DFT results

compound & symmetry & system & functional & remark & result \\
\hline
stepped 4H-SiC(000-1) surface with bilayer steps, H-terminated except at the reaction site & - & reaction PH2* → PH* + H* (decomposition of an adsorbed fragment; the group's H moves to a surface Si atom that is two bonds from its site) at two neighbouring atoms of a step's edge (Si-PH2 and bare Si), A = 2.62 nm² per surface cell & rev-vdW-DF2//r²SCAN+rVV10 & not checked against measurements & reaction energy -0.24 eV \\
a-InGaZnO (In:Ga:Zn = 2:3:1) with one O atom replaced by N & - & O site, originally CN = 3 with r(O–Ga) = 1.85, 2.02 Å and r(O–In) = 2.09 Å, EC − EF = 0, w.r.t. ½N2 and ½O2 & HISS & a learned potential made the glass; not checked against measurements, and a related check on crystals missed; one site in one model; includes a lasting rearrangement of the glass & formation energy (charge -1) 3.66 eV \\
α-quartz SiO2 & #154 & interstitial gold, total magnetic moment 1 μB for q = 0 and 0 μB for q = -1, metastable configuration at q = 0 & r2SCAN & one charge is never the lowest (negative U); this method missed its lab check & transition level above valence band (0/-1) 2.35 eV; transition level below conduction band (0/-1) 4.26 eV \\
gaseous VCl3I & - & name: trichloroiodovanadium & binary-encounter-Bethe (BEB) theory on Hartree-Fock orbitals with an ωB97M-V threshold & not checked against measurements; its ionization threshold is unsure; Hartree-Fock's electronic state may differ from DFT's & total electron-impact ionization cross section at 70 eV 16.4 Å²; total electron-impact ionization cross section at 100 eV 15.7 Å²; total electron-impact ionization cross section at 200 eV 12.2 Å²; total electron-impact ionization cross section at 500 eV 7.04 Å²; total electron-impact ionization cross section at 1000 eV 4.24 Å² \\